Computed values

r2SCAN run on Zn diffusion along the Σ5(210)[001] symmetric tilt GB in bcc Mo (remark: this method missed its lab check) finished: solute segregation energy from the preferred site in bulk molybdenum (negative for binding) = -0.63 eV